Al5P4Sb (I-4) (-1.5% biaxial strain in the (001) plane) was studied in HSE, where its computed electronic band gap equals 1.93 eV.